First-principles data

rev-vdW-DF2 predicts that the reaction cyclo[C(CH3)N(CH3)SiN(CH3)]* → SiN(C(CH3)(NCH3))(CH3)* on Ru(10-11) (remark: this method missed its lab check) has a reaction barrier measured from the adsorbed reactant of 0.17 eV.

CCSD(T)//PBE0-D3(BJ) predicts that the gas-phase reaction InEt2 → InEt + Et (remark: not checked against measurements) has a bond dissociation enthalpy, ΔH_298 of 85.5 kJ mol⁻¹.